| crystal | space group | case | method | remark | result |
|---|---|---|---|---|---|
| hafnon (HfSiO4) | - | manganese atom occupying a hafnium lattice site, charge 0, spin 3/2, about C2v symmetry, nucleus: Mn with 6 O at 1.91 to 2.11 Å, part of the defect and with the most spin | DFT-HSE06 | transition-metal guests' couplings missed their lab check; the orbital term is left out, and may be large | principal ⁵⁵Mn hyperfine value (smallest in size) -130 MHz; principal ⁵⁵Mn hyperfine value (middle in size) -144 MHz; principal ⁵⁵Mn hyperfine value (largest in size) -149 MHz; core-polarization part of the isotropic ⁵⁵Mn hyperfine coupling -273 MHz |
| polar orthorhombic (Pca21) Hf0.5Zr0.5O2 with Sr on 3.12% of the cation sites and compensating vacancies on 1.56% of the O sites | - | (111) film, +2% biaxial strain, Zr16Hf15SrO63 SQS cell, homogeneous polarization switching with polar and spacer layers interchanged | DFT (LDA) | not checked against measurements | energy of the reversed state relative to the start, with the dopants left in place 12.7 meV per formula unit; spontaneous polarization (half the charge switched along c) 47.9 μC/cm² |
| a free-standing (011) film of 8 cation layers cut from polar orthorhombic (Pca21) ZrO2 | - | polar axis c, with 1 × (O added as a peroxide) on each face per 38 Å² cell, faces named by its polarization as cut | LDA on r2SCAN+rVV10 geometries | not checked against measurements; the film left that phase as it relaxed, and what it became depends on the search; the bare film is only metastable | energy change from the bare film (per O added as a peroxide, taking up O2, negative if favorable) -1.136 eV |
| a-SiO2 terminated by OH at an areal density of 4.1 nm⁻² | - | band of the O-H stretch of hydrogen-bonded OH bonded to Si (one mode per cell) at the reacting site before the step O-H* + O-Hf(OMe)3* → (O)2Hf(OMe)2* + MeOH (earlier: Hf(OMe)4 monomer binds at O-H and loses OMe as MeOH), 1.5 nm² surface cell | DFT-PBEsol | not checked against measurements; one small patch, and a learned potential made the glass; rough, from few k-points | infrared intensity (per cell, summed over both in-plane directions) 1800 km/mol |
| pristine bixbyite-type In2O3(111) | - | Si atom (in ClH2Si; bonded to 2 H and Cl, and to O of the surface) of reacted SiH2Cl2 (split into ClH2Si (on O) and Cl (on In)), adsorption density 0.56 nm⁻² | PBEsol ΔSCF on r2SCAN+rVV10 geometries | its lab check passed, but had no case like this; other products may be lower | core-level Si 2p3/2 binding energy (from the vacuum level of the adsorbate-free surface, calibrated to one measured line) 107.54 eV |
| polar orthorhombic (Pca21) Hf0.75Zr0.25O2 with Ge on 3.12% of the cation sites | - | fully relaxed, single Hf23Zr8GeO64 SQS | DFT-r2SCAN | not checked against measurements | lattice constant a 5.271 Å; lattice constant b 5.030 Å; lattice constant c 5.063 Å |
| InAs (111)B (clean, 2x2 reconstruction) | - | reaction Al(CH3)3(g) → Al(CH3)2* + CH3* (dissociative adsorption) at two atoms of one trimer (bare As and bare As), 1.92 nm² supercell | transition-state theory on HSE06-D3(BJ)//r2SCAN+rVV10 | r2SCAN+rVV10 missed its lab check on barriers | log10 of the rate of crossing the barrier in s⁻¹ (from the gas at 1 Torr, per free site, 400 °C) -4.4; log10 of the rate of crossing the barrier in s⁻¹ (from the gas at 1 Torr, per free site, 550 °C) -3.5; log10 of the rate of crossing the barrier in s⁻¹ (from the gas at 1 Torr, per free site, 700 °C) -2.9; log10 of the rate constant of crossing the barrier in s⁻¹ (from the adsorbed state, 400 °C) 1.7; log10 of the rate constant of crossing the barrier in s⁻¹ (from the adsorbed state, 550 °C) 3.6; log10 of the rate constant of crossing the barrier in s⁻¹ (from the adsorbed state, 700 °C) 5.0 |
| Si0.5Ge0.5(100) with each Si–Ge dimer capped by OH at Si and H at Ge, alternating sides along the row | - | etch step (*Ge)2(*GeH)Si(OH) + HCl(g) → (*Ge)2SiCl(OH) + *GeH2 (HCl breaking the Si-Ge dimer bond), at the silicon atom that originally has one 1.66 Å Si-O bond and 2.39, 2.39 and 2.46 Å Si-Ge bonds, losing the 2.46 Å bond, 1.22 nm² per cell | r2SCAN+rVV10 | not checked against measurements; one random arrangement of the alloy | adsorption energy before reaction (negative if bound) -0.47 eV; reaction energy (from the separated reactants to the product) -1.03 eV |
| hexagonal AlV2C | P63/mmc | migration of the indium interstitial | optB86b-vdW on r2SCAN geometries | not checked against measurements | migration barrier (within the (001) plane) 0.96 eV; upper bound on the migration barrier (in all three dimensions) 8.39 eV; solution energy at the highest saddle (against bulk In) 5.17 eV; energy of the true interstitial above the lowest form, where it takes a host atom's site 0.92 eV; migration barrier as a true interstitial, never resting on a host atom's site 7.70 eV |
| the second intermediate in the aqueous oxidation of the Si-Si bond of Si(OH)3-SiH(SiH3)2 (a cluster model of silicon) by H2O2 | - | 3 further explicit waters, etchant at 1 mol/L, multistep oxidation; at this point: adduct | B3LYP-D4/C-PCM | - | Si-Si distance (bond to the leaving group) 2.352 Å |
| Li_Zr in a-Cu50Zr50 | - | averaged over the different sites | DFT-r2SCAN | not checked against measurements; a learned potential made the glass; only 1 site gave a value; sites were chosen for an easy hop of the host's atom | binding energy to a neighbouring Zr vacancy (positive if they attract) 0.02 eV; barrier to hop into a neighbouring Zr vacancy 0.32 eV |
| monoclinic Al7InN8 | Cm | palladium atom occupying an indium lattice site, ordered alloy | DD-RSH-CAM | - | emission width at 300 K (hole capture at charge -1) 0.51 eV |
| Pd in place of one N atom in the top plane of the TiN(100) surface | - | Pd relaxes off the site | rev-vdW-DF2 | - | height of Pd above the clean surface's top atoms 1.33 Å; displacement of Pd from the lattice site 1.33 Å; distance from Pd to the nearest Ti 2.67 Å; Bader charge of Pd -0.98 e; largest displacement of a host atom 0.13 Å |
| H3PO4-mediated hydrolytic scission of the Si–O bond in aqueous SiF3-OHf(OH)3 (a molecular model of hafnium silicate) | - | associative pathway, 3 additional explicit waters, etchant concentration 1 mol/L | PBE0-D3(BJ)/SMD//B3LYP-D4 | this method missed its lab check; in ωB97M-V/SMD it lies below a neighboring minimum, so is no barrier from that side; includes the metal's uptake of water; the metal may hold too few waters; forms with a further bridge, which can be much lower, were left out | Gibbs energy of the second transition state relative to the separated reactants (H transfer, 25 °C) -26.0 kJ/mol; Gibbs energy of the fourth transition state relative to the separated reactants (H transfer, 25 °C) -16.8 kJ/mol |
| Ga dangling bond (backed by two As and one O) with Ge in place of the Ga near the interface of Al2O3 on Ga-terminated GaAs(001) | - | 0.7 Å into the GaAs from interface 1, its upper cation-terminated (001) face against Al2O3 | HISS | one site in one model; the same calculation in HSE06 missed its lab check | transition level above valence band of GaAs (+1/0) 0.22 eV |
| amorphous In-Ga-O with In:Ga = 1:2 | - | O atom (bonded to 1 In and 2 Ga at 1.85 to 2.27 Å), quenched structure 6, no defects | DFT-r2SCAN | such values missed their lab check; a learned potential made the glass | quadrupole coupling C_Q of ¹⁷O 5.13 MHz; field-gradient asymmetry η 0.51 |